Simulation summary

Compound	Symmetry	Case	Theory	Remark	Average phonon-defect relaxation rate 1/τ at 2 THz, force-constant change only [ns⁻¹]	Average phonon-defect relaxation rate 1/τ at 3 THz, force-constant change only [ns⁻¹]	Average phonon-defect relaxation rate 1/τ at 4 THz, force-constant change only [ns⁻¹]	Average phonon-defect relaxation rate 1/τ at 6 THz, force-constant change only [ns⁻¹]	Average phonon-defect relaxation rate 1/τ at 8 THz, force-constant change only [ns⁻¹]	Average phonon-defect relaxation rate 1/τ at 12 THz, force-constant change only [ns⁻¹]
3C-SiC	F-43m, No. 216	Ni substitutional on Si, q = +2, defect density 1×10²⁰ cm⁻³, without phonon-carrier scattering	PBEsol (partly with r²SCAN force constants) + T-matrix and Boltzmann transport	the same calculation in r2SCAN missed its lab check on dopants that give free carriers; the defect's scattering is probably a little low; from a small supercell, whose images affect the defect strongly	0.22	1.1	3.6	15	88	77